- AlGeP in P3m1, No. 156: WC (remark: doubtful: it includes the strain energy of another functional's geometry) formation enthalpy -0.35 eV/atom
- MgCdZn2O4 in Amm2, No. 38: GGA-PBEsol (remark: doubtful) static ε_r 9.3
- VW2MoSi8 in Cmmm, No. 65: PET-OMat-S (machine-learned potential) formation enthalpy -0.40 eV/atom
- LaPtSi in I41md, No. 109: HSE06 lowest optical-branch frequency at the BZ center (negative for an imaginary mode) 65.18 1/cm